crystal, space group, observed, method, calculated energy band gap [eV]
GdOs3B, P63/mmc, -, r2SCAN meta-GGA, 0.00
Ba1 Cu1 F1 Se1, "P4/nmm, No. 129", "band gap = 3.0 eV (P4/nmm, 298 K, bulk, undoped)", DD-r2SCANH with spin-orbit coupling, 2.94
ThCl4 (thorium tetrachloride), "I4_1/a, No. 88", -, r2SCAN+rVV10, 4.18
Fe2TeO6 (iron tellurate), "P2_1, No. 4", -, r2SCAN+rVV10, 1.24
VO2F (vanadium dioxyfluoride), "Cc, No. 9", -, r2SCAN meta-GGA, 2.08
Ir1 Mn3 Si1, "P2_13, No. 198", -, DFT (PBE), 0.00
RbTaF6 (rubidium hexafluorotantalate), "P4_2/mcm, No. 132", -, HSE06 hybrid DFT, 8.69
Ga1 Ge2 La2, "P4/mbm, No. 127", -, r2SCAN meta-GGA, 0.00
I6 Tc1 V1, "Fdd2, No. 43", -, r2SCAN+rVV10, 0.40
Re2 S1 Ta3, "P4/nmm, No. 129", -, r2SCAN+rVV10, 0.00
CaAl2Si2O8 (CAS2), "P2_1, No. 4", -, DD-r2SCANH, 8.98
Al1 Ir1 Mn1, "I-4m2, No. 119", -, DFT (PBE), 0.00